Computed values

Compound  Symmetry  System  Functional  Remark  Result
β-Ga2O3  #12  carbon incorporated on the oxygen sublattice neighboring carbon incorporated on the oxygen sublattice, lowest-energy configuration for each charge state  r2SCAN meta-GGA  the supercell may bias an open shell's anisotropy; not checked against measurements  algebraically smallest eigenvalue of P_ij, the elastic dipole tensor, in the +1 charge state with E_F at the valence-band edge (positive if the crystal expands) 0.1 eV; middle of the three eigenvalues of the elastic dipole P, charge state q = +1, Fermi level pinned at the VBM, P > 0 for expansion 11.4 eV; most positive principal value of the elastic dipole tensor for charge state +1, Fermi level pinned at the VBM (positive for an expansive defect) 14.2 eV
reaction SiH2N(CH3)2(a) → SiHN(CH3)2(a) + H(a) on PtSi(011), Si termination, b < a < c axis convention  -  -  harmonic transition-state theory on rev-vdW-DF2  this method missed its lab check on barriers  lg(k_fwd/s⁻¹) at 200 °C 3.6; lg(k_fwd/s⁻¹) at 300 °C 5.3; lg(k_fwd/s⁻¹) at 400 °C 6.5; log10(k_rev/s⁻¹) at 300 °C, per site at unit coverages 2.4
m-phase HfO2(001) on an amorphous SiO2 layer  -  Si atom (bonded to 4 O at 1.60 to 1.65 Å; 3.5 Å from the defect's centre; 4.3 Å into the amorphous SiO2 from the interface) at interstitial H (charge +1; 6.7 Å into the amorphous SiO2 from the interface) in a stack  r2SCAN ΔSCF on HSE06 geometries  atoms' shifts narrowly missed their lab check; one small model of the interface; the frozen core made Si's shifts 12% too large in test molecules  E_B(Si 2p, with defect) − E_B(Si 2p, same atom without defect) 0.81 eV
the reaction SiCl* → Cl* + Si* on Cu(111)  -  -  harmonic transition-state theory on r2SCAN+rVV10//rev-vdW-DF2  the same calculation in rev-vdW-DF2 missed its lab check on barriers  lg(k_fwd/s⁻¹) at 200 °C 6.0; lg(k_fwd/s⁻¹) at 300 °C 7.2; lg(k_fwd/s⁻¹) at 400 °C 8.0; log10(k_rev/s⁻¹) at 300 °C, per site at unit coverages 8.5